Simulation summary

## amorphous SiO2 with 4.1 OH per nm², band of the antisymmetric Si-O stretch of O bonded to two Si (one mode per cell) at the reacting site before the step O-SiHCl2* + H2O → O-SiHCl(OH)* + HCl (earlier: SiHCl3 binds at O-H and loses Cl as HCl), 1.5 nm² cell
r2SCAN+rVV10 results
remark: not checked against measurements; one small patch, and a learned potential made the glass
integrated IR absorption intensity per cell, polarised along the surface normal: 260 km/mol

## Si(111) slab with H atoms on the remaining surface sites, band of the antisymmetric deformation of GeH3 bonded to Si (2 modes per cell) at the reacting site after the step GeH4(g) → GeH3* + H* (at two neighbouring top atoms (bare Si and bare Si)), cell area 1.2 nm²
PBEsol results
remark: not checked against measurements; the product may have lower forms
integrated IR absorption intensity per cell, polarised along the surface normal: 0.1 km/mol